{"formula": "Ag4Sn2S2Te3Se", "sg": "P1, no. 1", "xc": "PET-OMat-S (machine-learned potential)", "formation energy [eV/atom]": -0.2}
{"formula": "Ba6ZrTe3Se5", "sg": "Fmm2, no. 42", "xc": "DFT (r2SCAN)", "static dielectric constant": 14}
{"formula": "BaK2HfSe3S", "sg": "P1, no. 1", "xc": "DFT (r2SCAN)", "volume [Å³/atom]": 33}
{"formula": "MnCo2Pt", "sg": "P4/mmm, no. 123", "xc": "SevenNet-l3i5 (machine-learned potential)", "formation energy [eV/atom]": -0.1}
{"formula": "LiNbOsSi", "sg": "F-43m", "xc": "DFT (LDA)", "shear modulus (Hill average) [GPa]": 98.87, "Young's modulus (Hill average) [GPa]": 257.4, "elastic constant C11 [GPa]": 297.0, "elastic constant C12 [GPa]": 176.5, "elastic constant C44 [GPa]": 137.8, "Poisson's ratio (Hill average)": 0.302}
{"formula": "InGa3NAs3", "sg": "Pm, no. 6", "case": "ε_biax = +3% in the (010) plane", "xc": "HSEsol", "calculated band gap [eV]": 0.0}
{"formula": "V10CoNi", "sg": "C2/m, no. 12", "xc": "hybrid DFT (HSE06)", "density of states within about 0.4 eV of the Fermi level [states/eV per atom]": 0.779}
{"formula": "Be5Sc", "sg": "P6/mmm", "xc": "PET-OMAD-S (machine-learned potential)", "elastic constant C44 [GPa]": 131.6, "Poisson's ratio (Hill average)": 0.138, "longitudinal speed of sound in a polycrystal [km/s]": 9.752, "transverse speed of sound in a polycrystal [km/s]": 6.320, "elastic Debye temperature [K]": 950.2}
{"formula": "TaWZr2C4", "sg": "P2/m, no. 10", "xc": "optB88-vdW", "volume [Å³/atom]": 12}
{"formula": "CdTlAsSe", "sg": "R3m, no. 160", "xc": "PET-OMat-S+D3(BJ) (machine-learned potential)", "volume [Å³/atom]": 30}
{"formula": "AlIn3Se4", "sg": "Pm-3m", "xc": "SOGGA", "remark": "doubtful: the cell and its end members may not have kept one structure", "energy of mixing from InSe and AlSe in the Fm-3m structure [meV/atom]": 35.74}
{"formula": "TaNbV2N4", "sg": "Pmm2", "xc": "HSE12s", "calculated band gap [eV]": 0.0}
{"formula": "TiNbPd2", "sg": "P4/mmm, no. 123", "xc": "rMS-RPBEl", "density of states within about 0.2 eV of the Fermi level [states/eV per atom]": 1.004, "mean Fermi velocity [10⁵ m/s]": 4.138}
{"formula": "In2AsN", "sg": "P4/mmm, no. 123", "xc": "AM05", "density of states within about 0.2 eV of the Fermi level [states/eV per atom]": 0.496, "mean Fermi velocity [10⁵ m/s]": 5.207}
{"formula": "MoRuHg", "sg": "I4mm, no. 107", "xc": "HSE12s", "bulk modulus [GPa]": 164}
{"formula": "Rb2CdZrO4", "sg": "I-4, no. 82", "xc": "DFT (r2SCAN)", "volume [Å³/atom]": 20}